Calculated properties

[DFT (r2SCAN)] tetragonal LaCoSb (I4_1md), keeping the LaCoAs lattice: DOS near E_F (about ±0.2 eV) = 0.930 states/eV per atom, elastic stiffness c11 = 193.5 GPa, elastic stiffness c12 = 136.8 GPa, elastic stiffness c13 = 164.1 GPa, elastic stiffness c33 = 219.5 GPa, elastic stiffness c44 = -22.50 GPa
[vdW-DF-C09] orthorhombic SrPdNiGa5 (Imm2): DOS near E_F (about ±0.2 eV) = 0.296 states/eV per atom
[DFT-PBEsol] orthorhombic Al4NAs3 (Amm2), under 8 GPa pressure: DOS near E_F (about ±0.2 eV) = 0.130 states/eV per atom
[DFT (r2SCAN)] cubic TaCo4Cu (F-43m), ε_biax = +1.5% in the (001) plane: DOS near E_F (about ±0.2 eV) = 1.019 states/eV per atom, spin polarization ratio near the Fermi energy = -53.93 %, largest single-site spin moment (m_max) = 1.526 Bohr magnetons
[WC] Nb2AlC MAX phase (P6_3/mmc), [1-100]–[11-20] shear strain: +3.6%: DOS near E_F (about ±0.2 eV) = 0.400 states/eV per atom
[PBEsol+SOC] A15 V3Au: DOS near E_F (about ±0.2 eV) = 1.780 states/eV per atom
[WC] SrCuGe (P63/mmc): DOS near E_F (about ±0.2 eV) = 0.790 states/eV per atom
[DFT (r2SCAN)] orthorhombic V4Co (Fmmm), under 12 GPa pressure: DOS near E_F (about ±0.2 eV) = 1.398 states/eV per atom, Hill-averaged shear modulus G_H = 40.01 GPa, Young's modulus (Voigt–Reuss–Hill average) = 114.0 GPa, ν_VRH = 0.425, isotropic aggregate V_P = 6.465 km s⁻¹, transverse sound velocity v_t of the polycrystalline aggregate = 2.336 km s⁻¹
[DFT (r2SCAN)] hexagonal Pt2Ga (P6_3/mmc): DOS near E_F (about ±0.2 eV) = 0.269 states/eV per atom
[DFT-PBEsol] monoclinic Ca2Mg3Cu2 (C2/m): DOS near E_F (about ±0.2 eV) = 0.490 states/eV per atom
[DFT-PBEsol] tetragonal Sc4RuCo (P4/mmm), (001) biaxial strain, ε_∥ = +1.5%, ε_⊥ = 0: DOS near E_F (about ±0.2 eV) = 0.717 states/eV per atom, spin polarization ratio near the Fermi energy = -0.63 %, largest single-site spin moment (m_max) = 0.723 Bohr magnetons, strain energy = 5.726 meV/atom, mean in-plane normal stress in the tension-positive convention = 3.350 GPa
[DFT-PBEsol] rhombohedral MnCr2SiSe6 (R3), ε_biax = -2% in the (0001) plane: DOS near E_F (about ±0.2 eV) = 0.469 states/eV per atom, spin polarization ratio near the Fermi energy = 32.25 %, largest single-site spin moment (m_max) = 3.388 Bohr magnetons, strain energy = 6.335 meV/atom, mean in-plane normal stress in the tension-positive convention = -2.655 GPa